DFT results

With PBEsol, we obtain for orthorhombic WAlO4 (Cmmm) a density of states within about 0.4 eV of the Fermi energy of 0.199 states/eV per atom.